Computed values

| Formula | Symmetry | Functional | Remark | Energy of mixing from YScAg4 and YScHg4 in the C2/m structure [meV/atom] |
|---|---|---|---|---|
| Y₂Sc₂Ag₃Hg₅ | P1 | r2SCAN | doubtful: it includes the strain energy of another functional's geometry | 9.193 |
| YScAgHg₃ | P1 | r2SCAN | doubtful: it includes the strain energy of another functional's geometry | -2.432 |